scotlandite (PbSO3), (010)-oriented surface, 8.0 Å thick film by revTPSS (remark: doubtful: it includes the strain energy of another functional's geometry) → surface energy per unit area 0.39 J/m^2
SrYAgSSe2 in Cmcm, (110)-oriented surface, 7.8 Å thick film by HSE03 → ionization energy 5.47 eV
Pd2Cd5In in P3m1 by PET-OMat-S (machine-learned potential) → V/N 20.9 Å³/atom
Rb2PdBrCl2I in Amm2 by PBEsol → transverse sound velocity v_t of the polycrystalline aggregate 1.331 km s⁻¹, Θ_D (elastic) 135.1 K
RuPt4Pd in P4/mmm, (110)-oriented surface, 5.8 Å thick film by r²SCAN → near-Fermi-level density of states (DOS, window half-width ≈ 0.2 eV) 1.322 states/eV per atom
In2Ga2SSe3 in Pm, neutral Se-on-S antisite (next to 3 Ga), 32-atom cell, from the pure elements by r2SCAN+D4 (remark: doubtful: it includes the strain energy of another functional's geometry) → formation energy 0.15 eV
In4Ga2PAs5 in Pmm2, neutral vacancy on the As sublattice (site 2 of 5), 24-atom supercell, elemental reference states by HSE06 (remark: doubtful: it includes the strain energy of another functional's geometry) → formation energy 2.98 eV
BaYIn2 in P4/mmm, Sr substitutional on Ba, sublattice concentration 1/8 by HSE06 → ΔE_sub 0.12 eV
Ti3Sn in Pm-3m, Fe substituting for Ti, 1 in 24 by HSEsol → near-Fermi-level density of states (DOS, window half-width ≈ 0.4 eV) 0.550 states/eV per atom, DOS spin polarization near E_F -0.61 %, total spin magnetic moment of the cell 4.304 μB, max. atomic spin moment m_s 3.157 μB
Sn4S5 in I4/m by r²SCAN → V/N 24.5 Å³/atom
Mg8Cd8S4AsTe11 in C2 by r²SCAN → max. atomic spin moment m_s 0.421 μB
La2YSc in R3m, (11-20)-oriented surface, 7.0 Å thick film by BLYP → near-Fermi-level density of states (DOS, window half-width ≈ 0.2 eV) 1.725 states/eV per atom